Calculated properties

According to r2SCAN+D4, ZnHg3Te4 (space group R3m) has a heat of formation of -0.26 eV/atom.